Calculated properties

With DFT (r2SCAN), we obtain for AgHf4N3 (R-3m) a states at the Fermi level per eV per atom of its element (Ag 4d) of 0.044, a states at the Fermi level per eV per atom of its element (Hf 5d) of 0.33 and a states at the Fermi level per eV per atom of its element (N 2p) of 0.050. Calculations on cubic Ru4Y3Ge13 (Pm-3n) with DFT (r2SCAN) yield an electrons per atom (filled shells, Ge 4p) of 2.6 and a band centre from the Fermi level (filled shells, Ge 4p) of -3.31 eV. With DFT (r2SCAN), we obtain for orthorhombic Al2CoSr (Cmcm) a states at the Fermi level of 0.49 per eV per atom. Calculations on tetragonal SrCs2Br2Cl2 (I4/mmm) with hybrid DFT (HSE06) yield a calculated band gap of 5.75 eV. Calculations on orthorhombic Au3Hf (Pmmn) with DFT (r2SCAN) yield an elastic constant (C44) of 67.3 GPa, an elastic constant (C55) of 42.3 GPa and an elastic constant (C66) of 40.3 GPa. Calculations on tetragonal Co2CrV (P4/mmm) with DFT (r2SCAN) yield an elastic constant (C11) of 363 GPa, an elastic constant (C12) of 85.6 GPa, an elastic constant (C13) of 154 GPa, an elastic constant (C33) of 290 GPa, an elastic constant (C44) of 151 GPa and an elastic constant (C66) of 63.0 GPa. With r2SCAN+U+rVV10, we obtain for triclinic Co5NiMgO12 (P1) a formation energy of -1.12 eV/atom. With r2SCAN+U+rVV10, we obtain for trigonal Mn2CoO6 (P-31m) an electron density of states mass of 2.6 m_e, an effective density of conduction states at 300 K of 1e+20 per cm³, a distance to the next conduction band of its spin of 0.00 eV, a distance to the conduction bottom of the other spin of 0.15 eV, a hole mass of 2.4 m_e and a hole density of states mass of 8.3 m_e. Calculations on Mg3RuPd2In3 (P-62m) with DFT (r2SCAN) yield a resistivity times mean free path along worst axis of 20.2 ×10⁻¹⁶ Ω m². With r2SCAN+rVV10, we obtain for monoclinic AuCsI2Br2 (P2_1/c) a distance to the next valence band of 0.00 eV. With hybrid DFT (HSE06), we obtain for monoclinic AlGa2InS6 (C2/c) a calculated least direct gap of 2.28 eV and a calculated band gap with spin-orbit coupling of 2.28 eV. Calculations on K2Hg(NO3)2 (C2/m) with r2SCAN shifted to the HSE06 gap yield a refractive index at 589 nm (along c) of 1.50, a refractive index at 589 nm (perpendicular to the bc plane) of 1.70 and a refractive index at 589 nm (along b) of 1.74. With DFT (r2SCAN), we obtain for Y5Ni2Sb (I4/mcm) an absorption of a small sphere in water (400 to 700 nm) of 21 μm²/μm³ and an absorption of a small sphere in water (700 to 1350 nm) of 6.3 μm²/μm³. Calculations on Y2NiPdO6 (P21/c) with r2SCAN+U yield an elastic constant (C46) of 3.6 GPa. Calculations on orthorhombic Sn4Cu4La3 (Immm) with DFT (r2SCAN) yield a states at the Fermi level of 0.25 per eV per atom. Calculations on orthorhombic SnAu14Cr (Amm2) with DFT (r2SCAN) yield a states at Fermi level with spin-orbit coupling of 0.35 per eV per atom. Calculations on rhombohedral CuNi3Mg2 (R-3m) with DFT (r2SCAN) yield a mean Bader basin volume (Mg) of 5.7 Å³, a mean Bader basin volume (Ni) of 16.9 Å³ and a mean Bader basin volume (Cu) of 16.2 Å³. With DFT (r2SCAN), we obtain for orthorhombic Zr2B3 (Cmcm) an absorption of a small sphere in water (400 to 700 nm) of 13 μm²/μm³ and an absorption of a small sphere in water (700 to 1350 nm) of 5.7 μm²/μm³. Calculations on maghrebite (MgAl2(AsO4)2(OH)2·8H2O) with DFT (r2SCAN) yield a formation energy of -1.50 eV/atom. With r2SCAN+rVV10, we obtain for the 189Os Mössbauer spectrum of TlOsOCl4 (C2/m) an isomer shift against a source of ¹⁸⁹Ir (Os) of 0.22 mm/s. Calculations on AmOS (Cmce) with DFT (r2SCAN) yield a distance to the next valence band of its spin of 0.03 eV. With hybrid DFT (HSE06), we obtain for monoclinic PdHgS2 (C2/c) a calculated least direct gap of 2.44 eV, a calculated band gap with spin-orbit coupling of 1.89 eV and a calculated least direct gap with spin-orbit coupling of 2.41 eV. Calculations on cubic GaIrCoZr (F-43m) with DFT (r2SCAN) yield a mean Bader basin volume (Zr) of 12.1 Å³, a mean Bader basin volume (Co) of 13.3 Å³, a mean Bader basin volume (Ir) of 21.9 Å³ and a mean Bader basin volume (Ga) of 13.0 Å³. Calculations on monoclinic Au2F (C2) with DFT (r2SCAN) yield a colour CIELAB (L*) of 68, a colour CIELAB (a*) of 3, a colour CIELAB (b*) of 7 and a colour CIELAB (C*) of 8.